First-principles data

We ran HSE06 hybrid DFT on LuAgSe2 (P212121) and found that its computed least direct gap is 2.12 eV, its density is 7.54 g/cm³ and its energy above competing phases is -6 meV/atom. Experiment gives LuAgSe2 (P212121) a density of 7.64 g/cm³ (orthorhombic, AgErSe2 type, X-ray density). When Na2GeS3 (P21/c) is calculated with HSE06 hybrid DFT, the computed band gap is 3.68 eV. We ran r2SCAN meta-GGA on orthorhombic intermetallic SmFeCo (Imma) and found that its width of the hyperbolic range of photon energy is 0.00 eV, its chroma C* is 2, its lightness L* is 80, its redness a* is 1, its yellowness b* is 2 and its least plasma energy over polarisations is 3.18 eV. When monoclinic Li2Sn2Se3 (lithium tin selenide) (C2/c) is calculated with DD-RSH-CAM with spin-orbit coupling, the computed excess of the least direct gap over the band gap by DD-RSH-CAM is 0.62 eV.